First-principles data

| Compound | Symmetry | Functional | Mixing energy relative to CdO and CdS in the Fm-3m structure [meV/atom] |
|---|---|---|---|
| tetragonal Cd2SO | P4/mmm, tetragonal | RPBE | 154.4 |